a-SiO2 with a surface OH coverage of 4.1 per nm², reaction O-H* + RuCp2 → O-Ru(C5H5)* + CpH (RuCp2 = bis(cyclopentadienyl)ruthenium) at a full inhibitor layer of butylphosphonic acid (bound by BuPO3H2 + OH* → PC4H10O3* + H2O; 3.4 per nm²), less one molecule per cell,, simulation cell cross-section 1.45 nm²
functional: HSE06-D3(BJ)//r2SCAN+rVV10
remark: not checked against measurements; an unconfirmed saddle; one patch of a glass that a learned potential made; the slab has a lower form
TS energy relative to separated reactants: 1.59 eV
reaction barrier from the adsorbed state: 2.57 eV
change in transition-state energy on inhibition, inhibited minus uninhibited, most favourable site on each surface: 0.82 eV